DFT results

Formula & Space group & Functional & Remark & m$_h$* (harmonic average over directions) [m0] \\
\hline
AlB$_4$N$_4$P & No. 8 & TM & doubtful & 0.342 \\